First-principles data

Formula & Symmetry & Method & Result \\
\hline
A15 Nb₃Si & Pm3̄n, cubic & PBEsol & shear modulus μ 88 GPa; Young's modulus E 228 GPa \\
monoclinic Bi₃InS₆ & P2₁/m, monoclinic & HSE06+D3 & E_f -0.47 eV per atom \\